Calculated properties

Calculations on cubic SrPbNiWO6 (F-43m, No. 216) with DFT-PBEsol (remark: doubtful: the cell and its end members may not have kept one structure) yield a mixing energy relative to Pb2NiWO6 and Sr2NiWO6 in the Fm-3m structure of -1.125 meV per atom.